Computed values

We ran optB86b-vdW on r2SCAN geometries on Fe dissolved in hexagonal tungsten monocarbide (P-6m2) (rich limits from the elemental reference phases or the onset of spontaneous vacancy formation, neglecting secondary compound phases) (remark: the same calculation in r2SCAN missed its lab check) and found that its Q (V_W mechanism, equilibrium, W-rich, from the most stable site) is 10.04 eV and its equilibrium activation energy Q for diffusion via W vacancies in the C-rich limit, measured from its lowest-energy site is 9.55 eV.